Calculations on orthorhombic CoPTa₂ (space group Amm2) with r²SCAN yield an E_form of -0.60 eV per atom.
Calculations on Pr9Ga4 (space group I4/m) with r²SCAN yield an E_form of -0.43 eV per atom.
Calculations on Y4PtPSe2 (space group P2/m) with r²SCAN yield an E_form of -1.81 eV per atom.
With r2SCAN+rVV10, we obtain for Li2BaI4 (space group I-42d) an E_form of -1.64 eV per atom.
With r²SCAN, we obtain for rhombohedral CeO₄Pu (space group R3̄m) an E_form of -3.65 eV per atom.
Calculations on monoclinic F₈Pu₂Y (space group C2/m) with r2SCAN+U yield an E_form of -4.08 eV per atom.
Calculations on monoclinic Br₆IK₃ (space group P2₁/c) with r2SCAN+rVV10 yield an E_form of -1.18 eV per atom.
Calculations on triclinic Cl₈Co₂Pu (space group P1̄) with r2SCAN+U+rVV10 yield an E_form of -1.47 eV per atom.
Calculations on CdFe2I8 (space group C2/m) with r2SCAN+U+rVV10 yield an E_form of -0.34 eV per atom.
Calculations on orthorhombic Ga₉La₁₁Rh₄ (space group Cmmm) with r²SCAN yield an E_form of -0.73 eV per atom.
With r²SCAN, we obtain for monoclinic InNZr₃ (space group C2/m) an E_form of -0.98 eV per atom.
Calculations on orthorhombic As₃Ba₂Pd (space group Fmmm) with r2SCAN+rVV10 yield an E_form of -1.01 eV per atom.